Crystal; Symmetry; Theory; Volume V after geometry optimisation with a machine-learned force field [Å³/atom]; Formation energy from a machine learning potential at its own optimized geometries [eV per atom]; Energy relative to competing phases from a machine-learning potential at its own optimized geometries [meV atom⁻¹]
strontium orthogermanate (Sr2GeO4); P21/m; the learned potential PET-MAD, at its own relaxed structure and not DFT's; 15.98; -2.714; 45
LaHfSbO5; P3m1; the learned potential PET-MAD, at its own relaxed structure and not DFT's; 15.28; -2.995; 101
Au3Be; Cmcm; the learned potential PET-MAD, at its own relaxed structure and not DFT's; 15.41; -0.053; 30
BaZrNbSe5; P-1; the learned potential PET-MAD, at its own relaxed structure and not DFT's; 30.19; -1.508; 93